Calculated properties

vacant O site near the interface of SiO2 on both polar faces of GaN, 1.1 Å into the amorphous SiO2 from interface 2, the N face, (000-1), of GaN against SiO2, total charge 0, reaction: Si-Si + H2O → Si-OH + H-Si | RPBE (remark: one path at one site in one model; an end point may not be fully relaxed; not checked against measurements) | forward barrier 2.11 eV
single Ru atom adsorbed on the H-passivated Si(100)-2×1 surface with one H per dimer atom | GGA-PBEsol (remark: the same calculation in r2SCAN+rVV10 missed its lab check on metal adatoms; the adatom is metastable, as it's lower once it enters or rearranges the surface; it lies within the top layers, so is no ordinary adatom; functionals disagree on its spin) | adsorption energy from the free atom (negative if bound) -5.867 eV
the reaction MoO2Br2* → MoO2Br* + Br* on Mo(110) precovered with 3.6 C2H5 per nm², 1.12 nm² cell | rev-vdW-DF2 (remark: this method missed its lab check on clean surfaces' barriers; the saddle has no imaginary mode on a rigid slab; the layer rearranges into a higher form than its reference, and a lower one may exist) | energy of the transition state relative to the gas-phase reactant -4.35 eV | energy of the transition state less that on the clean surface, both relative to the gas 0.83 eV
bare tetragonal SrTiO3(001), SrO-ended, ordered monolayer of the carboxylic acid C5H10O2 (R-COOH → RCOO* + H*, R = butyl, H* on a surface anion), 4.95 molecules per nm², 3 per cell | rev-vdW-DF2 (remark: this kind of calculation missed its lab check) | monolayer thickness (from the uncoated surface's top atom to the molecules', not counting H) 7.2 Å
amorphous MgSiO3, one Kr atom | transition-state theory on r2SCAN on r2SCAN+rVV10 geometries (remark: not checked against measurements; a learned potential made the glass; uncertain by an order of magnitude or more; a real film may be far more permeable; in some cells a lower path may be missing, or counted from a lower form of the glass, or one of the path's saddles is unconfirmed, so the barrier may be too low) | log10 of the permeability in mol/(m s Pa) (dilute gas, 25 °C, median over 5 cells) -91.2 | log10 of the permeability in mol/(m s Pa) (dilute gas, 200 °C, median over 5 cells) -62.9 | log10 of the permeability in mol/(m s Pa) (dilute gas, 400 °C, median over 5 cells) -48.5 | log10 of the permeability in mol/(m s Pa) (dilute gas, 900 °C, median over 5 cells) -34.0
amorphous In-Zn-O with In:Zn = 1:2, In atom (with a share of the trapped electrons; neighbours O at 2.14, 2.22, 2.24 and 2.46 Å; nearest metal Zn at 2.69 Å; 2.37 Å from the defect) at an O vacancy (charge 0; the missing O was bonded to 1 In and 3 Zn; nearest metals Zn at 1.7 Å, In at 2.4 Å, Zn at 2.4 Å, Zn at 2.7 Å and Zn at 3.0 Å) | HSE06 on r2SCAN geometries (remark: such values missed their lab check, which had only other elements; a learned potential made the glass) | quadrupole coupling C_Q of ¹¹⁵In -347 MHz | field-gradient asymmetry η 0.29
adsorbate-free rutile-type SnO2(110), reaction Sn(OiPr)3* + iPrOH(g) → Sn(OiPr)4* + H* (on O) at a top Sn atom (originally bonded to 5 O), 1.29 nm² cell | rev-vdW-DF2//r2SCAN+rVV10 (remark: not checked against measurements; a state may be metastable; sensitive to the slab's thickness) | reaction energy of the ligand's uptake -0.61 eV
amorphous Ga-Zn-O with Ga:Zn = 1:5, 12 O atoms (those within 4 Å of the defect) at an O vacancy (charge +2; the missing O was bonded to 1 Ga and 3 Zn; nearest metals Zn at 1.8 Å, Zn at 2.1 Å, Zn at 2.3 Å, Ga at 2.5 Å and Zn at 3.2 Å) | r2SCAN meta-GGA (remark: not checked against measurements; a learned potential made the glass; without the cell's charged background, about 0.2 eV higher per unit of positive charge) | mean initial-state O 1s binding-energy shift (relative to the same atoms without the defect) 0.21 eV
NH/CoAl(110) adsorption system (Al/Co-terminated, 6.6 AlCl/nm² preadsorbed), 0.91 nm² cell | optB88-vdW//rev-vdW-DF2 (remark: the same calculation in rev-vdW-DF2 missed its lab check on clean surfaces) | formation energy (against NH3(g) and H2(g)) -0.24 eV | change in adsorption energy from the clean surface (positive if weaker) 0.31 eV
the gas-phase dissociative ionization e⁻ + ScH(OiPr)2 → Sc(OiPr)2⁺ + H + 2 e⁻ | r2SCAN-D4//ωB97X-D3(BJ) (remark: not checked against measurements) | thermochemical threshold energy at 0 K 8.38 eV
AlN in the flat-layer P6_3/mmc-type hexagonal structure (planarity imposed), with Mg on 25% and Sn on 25% of cation sites, stress-free, one quasi-random Al24Mg12Sn12N48 cell | HSE06 on r2SCAN+rVV10 geometries (remark: not checked against measurements) | highest filled level relative to the wurtzite phase's (aligned at the anions) 0.43 eV | lowest empty level relative to the wurtzite phase's (aligned at the anions) 0.28 eV
amorphous Si2N2O terminated with 1.7 NH2, 3.4 OH and 3.4 NH groups per nm², etch step (*NH)(*O)SiF2 + HF(g) → (*NH)SiF3 + *OH (HF breaking the Si-O back bond; once the site has reacted with 1 HF), at the Si that starts bonded to F at 1.58, F at 1.60, O at 1.62 and N at 1.68 Å, whose 1.62 Å bond breaks, 1.18 nm² cell | r2SCAN+rVV10 (remark: one patch of a glass that a learned potential made; one site of one small amorphous model; the surface is metastable, as it has a lower form) | highest occupied level of the slab (before the step, relative to vacuum) -5.51 eV | lowest unoccupied level of the slab (before the step, relative to vacuum) -1.11 eV
NH-terminated TiN(111) (1 ML of NH on the sites of the next N layer), C atom (bonded to 3 H and Al; one of 2 alike) of intact adsorbed AlMe2Cl, coverage 1.08 per nm² | PBEsol ΔSCF on r2SCAN+rVV10 geometries (remark: not checked against measurements; an idealized termination; a bond of the surface opens; the hole is probably overscreened in this small cell) | core-level C 1s binding-energy shift (relative to C bonded to 3 H and Al in gaseous AlMe2Cl, after adding the adsorbate-free surface's work function) -3.84 eV
amorphous In-Zn oxide (In:Zn = 5:1), In atom (bonded to 5 O and 1 H; to 6 O without the defect; 2.01 Å from the defect) at an O vacancy holding one H (charge +1; as H on metal; the missing O was bonded to 3 In and 1 Zn; nearest metals In at 1.8 Å, In at 2.0 Å, Zn at 2.2 Å, In at 2.4 Å and In at 3.4 Å) | HSE06 on r2SCAN geometries (remark: such values missed their lab check, which had only other elements; a learned potential made the glass; includes a lasting rearrangement of the glass) | quadrupole coupling C_Q of ¹¹⁵In 303 MHz
amorphous mixed oxide of indium, gallium and zinc in the atomic proportions 2:1:2, Ga atom (bonded to 4 O; 3.75 Å from the defect) at an O vacancy holding one H (charge -1; as H on metal; the missing O was bonded to 1 In, 1 Ga and 1 Zn; nearest metals Ga at 1.5 Å, Zn at 1.9 Å, In at 2.0 Å, Zn at 3.4 Å and Zn at 3.7 Å) | HSE06 on r2SCAN geometries (remark: such values missed their lab check; a learned potential made the glass; it may ionize in a larger cell; metals trap two of the electrons, and in HSE06 such forms are almost never as stable as charge +1) | quadrupole coupling C_Q of ⁷¹Ga -21.1 MHz
ZrSi2 (Cmcm), Pd migration by the vacancy mechanism, on Zr's site, paired with a vacancy of Zr, axes c < a < b, rich limits set by the pure elements or spontaneous vacancies, ignoring other compounds | optB86b-vdW on r2SCAN geometries (remark: the same calculation in r2SCAN missed its lab check; diffusion in real samples may be far faster) | activation energy of diffusion with equilibrium vacancies (Zr-rich) 6.94 eV | activation energy of diffusion with equilibrium vacancies (Si-rich) 4.93 eV
the reaction AlH(CH3)2* → Al(CH3)2* + H* on Al-terminated Al3Ta(110) precovered with 17.9 Ta per nm², 1.4 nm² cell | r2SCAN+rVV10//rev-vdW-DF2 (remark: the same calculation in rev-vdW-DF2 missed its lab check on clean surfaces' barriers; it may split as it lands) | activation barrier from the adsorbed reactant 0.22 eV
Al3Ti (No. 139), antisite mixing between the sublattices, D022 structure, long-range order parameter 0.50, where 1 is ordered and 0 random, begun with parallel moments | GGA-PBEsol (remark: a cell changed shape, which a film might not allow; relaxed without spin) | density 3.36 g/cm³ | volume change from the perfect crystal with as many sites (uncertain by 0.5 points or more) 2.2 %
vacancy-mediated diffusion of substitutional Pd paired with a vacancy on the Ni sublattice along the Σ3 (111)[1-10] symmetric tilt boundary of CsCl-type NiAl | RPBE (remark: not checked against measurements; a lower path may exist) | migration barrier (along [1-10]) 2.34 eV | migration barrier (along [11-2]) 2.34 eV | migration barrier in the easiest direction minus the bulk's 0.01 eV | migration barrier in the easiest direction minus the bulk's, plus the segregation energy -0.38 eV
Mo3Al (No. 223), Cr3Si-type structure, in tension along [100], other stresses relaxed | r2SCAN meta-GGA (remark: past the first instability in r2SCAN) | true tensile stress (at 20% tensile strain) 39.6 GPa | true tensile stress (at 22.5% tensile strain) 40.4 GPa | true tensile stress (at 25% tensile strain) 40.8 GPa | true tensile stress (at 27.5% tensile strain) 41.0 GPa | true tensile stress (at 30% tensile strain) 40.7 GPa | true tensile stress (at 32.5% tensile strain) 40.2 GPa
GaAs, gallium–vacancy defect pair (Ga_As–Va_As), net spin 0 μB at charge +1 and 1 μB at charge 0, in a metastable form at charge 0 | r2SCAN meta-GGA (remark: this method missed its lab check) | transition level above valence band (+1/0) 0.20 eV | transition level below conduction band (+1/0) 0.76 eV
near-interface indium dangling bond (backed by two arsenic atoms and one oxygen atom) in a stack of HfO2 on indium-terminated InAs(001), 0.3 Å into the InAs from interface 1, the upper cation-terminated (001) face of InAs against HfO2, total charge 0, reaction: among the atoms of In• + HF, a step that breaks As-In and F-H and forms As-H | r2SCAN+rVV10 (remark: one path at one site in one model; not checked against measurements) | reaction energy (final less initial state) -0.38 eV
AlN, carbon–gallium defect pair (C_N–Ga_Al), in its lowest form at each charge | r2SCAN meta-GGA (remark: not checked against measurements) | lowest principal value of the elastic dipole (positive if it expands the crystal) (charge +1, Fermi level at the valence band top) 2.9 eV | middle principal value of the elastic dipole (positive if it expands the crystal) (charge +1, Fermi level at the valence band top) 8.6 eV | highest principal value of the elastic dipole (positive if it expands the crystal) (charge +1, Fermi level at the valence band top) 12.0 eV
adjacent Nb-on-Mo and P-on-S substitution pair in suspended monolayer 2H-MoS2 | HSE06 hybrid DFT (remark: such sites, shapes and spins missed their lab check) | distance from the P atom to its nearest neighbour, Mo (charge 0) 2.35 Å | Bader charge of the P atom (charge 0) -0.46 e | net spin moment (charge -1) 1 μB | distance from the Nb atom to its nearest neighbour, S (charge -1) 2.44 Å | Bader charge of the Nb atom (charge -1) 1.65 e | distance from the P atom to its nearest neighbour, Mo (charge -1) 2.38 Å
amorphous mixed oxide of indium, gallium and zinc in the atomic proportions 10:1:1, Zn atom (bonded to 5 O; to 4 O without the defect; 2.49 Å from the defect) at interstitial H (charge +1; as a hydroxyl; nearest metals Zn at 2.5 Å, In at 2.7 Å, In at 2.8 Å, In at 2.8 Å and In at 3.4 Å) | r2SCAN meta-GGA (remark: such values missed their lab check; a learned potential made the glass) | quadrupole coupling C_Q of ⁶⁷Zn -15.6 MHz | field-gradient asymmetry η 0.78
gaseous Rh(Me-amd)(CO), name: carbonyl(N,N'-dimethylacetamidinato)rhodium | binary-encounter-Bethe (BEB) theory on G0W0 levels//ωB97X-D3(BJ) (remark: not checked against measurements) | peak total electron-impact ionization cross section 26.7 Å² | electron energy at the peak of the ionization cross section 76 eV
Ti2AlC (No. 194), iron substitutional on titanium | optB86b-vdW on r2SCAN geometries | magnetic moment of Fe 1.28 μB
gaseous NbCl5(py)⁻, doublet, anion of: pentachloro(pyridine)niobium | ωB97X-D3(BJ) | zero-point energy 2.661 eV
polar orthorhombic (Pca21) HfO2 with Sc on 12.5% of the cation sites and compensating vacancies on 3.12% of the O sites, (001) film at 0% biaxial strain, one quasi-random Hf28Sc4O62 cell, single domain, axis 1 the long one and 3 along the polarization as counted from fluorite | r2SCAN meta-GGA (remark: not checked against measurements) | piezoelectric constant e33 -0.85 C/m² | piezoelectric constant e31 -1.03 C/m² | piezoelectric constant e32 -1.02 C/m² | piezoelectric constant e15 -0.09 C/m² | piezoelectric constant e24 0.57 C/m²
tetragonal (P4mm) BaTiO3(001) sandwiched between short-circuited Pt(001) electrodes, 17 cation planes thick, ending in BaO, fcc Pt strained to fit the film, abrupt single-domain model, with Sr in place of all the outermost cations at its top interface, polarized toward the top interface, planes counted from the interface that the polarization points away from | r2SCAN+rVV10 (remark: not checked against measurements) | density of states at the Fermi level in cation plane 1 0.013 per eV per cation | density of states at the Fermi level in cation plane 2 0.021 per eV per cation | density of states at the Fermi level in cation plane 3 0.00030 per eV per cation | density of states at the Fermi level in cation plane 4 0.0015 per eV per cation | density of states at the Fermi level in cation plane 5 1.1e-05 per eV per cation | density of states at the Fermi level in cation plane 6 0.00012 per eV per cation
amorphous SiO2 film with TiN(001) top and bottom electrodes and 1.7 × 10¹⁴ cm⁻² of extra oxygen, Ti atom (bonded to 5 N at 2.02 to 2.14 Å and 1 H at 2.08 Å; bonded to the added H; in the electrode's outer plane) at H on O's site (2.0 Å into the amorphous SiO2 from the electrode's outer plane) in a stack | r2SCAN ΔSCF (remark: atoms' shifts narrowly missed their lab check; one small model of the interface) | core-level Ti 2p3/2 binding energy (from the Fermi level, calibrated to one measured line) 455.23 eV | core-level Ti 2p binding-energy shift (relative to the mean line inside the electrode without the defect) 0.13 eV
NiSi2 (No. 225), Fe solute, rich limits set by the pure elements or spontaneous vacancies, ignoring other compounds | RPBE on r2SCAN geometries (remark: not checked against measurements) | equilibrium activation energy of diffusion as an interstitial, from its most stable site (Ni-rich) 3.93 eV | equilibrium activation energy of diffusion as an interstitial, from its most stable site (Si-rich) 4.87 eV